Computed values

## AgScS2 (P-3m1)
r2SCAN+rVV10 results
volumetric mass density: 4.75 g/cc
E_compound − E_competing phases: -15 meV per atom
crystal binding energy relative to isolated atoms: 4.82 eV per atom

## TmAgPo2 (P-3m1, No. 164)
r2SCAN+rVV10 results
volumetric mass density: 9.68 g/cc
E_compound − E_competing phases: 34 meV per atom

## BaPd3Sb4 (Cmcm, No. 63)
DFT-r2SCAN results
volumetric mass density: 7.53 g/cc
E_compound − E_competing phases: 107 meV per atom
crystal binding energy relative to isolated atoms: 3.63 eV per atom
DOS at the Fermi level: 0.39 per eV per atom

## ordered Sn0.5Si0.5Se2 (I-4, No. 82)
DFT-r2SCAN results
volumetric mass density: 4.33 g/cc
E_compound − E_competing phases: 15 meV per atom
crystal binding energy relative to isolated atoms: 3.47 eV per atom

## InSe (indium(II) selenide) (Cc, No. 9)
DFT-r2SCAN results
volumetric mass density: 5.18 g/cc
E_compound − E_competing phases: 124 meV per atom
crystal binding energy relative to isolated atoms: 3.02 eV per atom
experimental value: InSe (phase not stated): density = 5.55 g/cm³

## Sc4Hf2Tc3Al3 (P-3m1, No. 164)
DFT-r2SCAN results
volumetric mass density: 6.97 g/cc
E_compound − E_competing phases: 18 meV per atom
crystal binding energy relative to isolated atoms: 5.35 eV per atom
DOS at the Fermi level: 0.67 per eV per atom

## Na4CoGa3O8 (R-3m, No. 166)
r2SCAN+rVV10 results
volumetric mass density: 5.13 g/cc
E_compound − E_competing phases: 8 meV per atom
crystal binding energy relative to isolated atoms: 4.56 eV per atom

## FeCoGe2 (P2_1, No. 4)
DFT-r2SCAN results
volumetric mass density: 8.67 g/cc
E_compound − E_competing phases: 151 meV per atom
crystal binding energy relative to isolated atoms: 4.25 eV per atom
DOS at the Fermi level: 0.43 per eV per atom